Calculated properties

Compound & Symmetry & Functional & Remark & net magnetic moment μ [Bohr magnetons per atom] \\
\hline
ScPtIn & P-62m & r2SCAN & - & 0.0 \\
Sr2La3Ge3 & P6_3/mcm & r²SCAN+rVV10 & the magnetic order is undecided & 0.1 \\
columbite-type nickel metavanadate & - & r²SCAN+U+rVV10 & the magnetic order is undecided & 0.2 \\
Cs2Rb2PdTe2Cl2 & Cmmm & r²SCAN+rVV10 & - & 0.0 \\